Calculations on the band of the bend of OH bonded to Hf and Si (mixed with the Si-O stretch of OH bonded to Si; bend of OH bonded to Si; the higher in wavenumber of 2 such; 2 modes per cell) at the reacting site before the step Hf-O-H* + TiCl4 → Hf-O-TiCl3* + HCl (earlier: HfCl4 binds at O-H and loses Cl as HCl, then H2O replaces the grafted group's Cl with OH, releasing HCl (three times)) on α-cristobalite SiO2(101) with 4.9 single silanols per nm² (1.6 nm² cell) with r2SCAN+rVV10 (remark: such values missed their lab check in r2SCAN+rVV10) yield an intensity-weighted band center in the harmonic approximation of 1003 1/cm.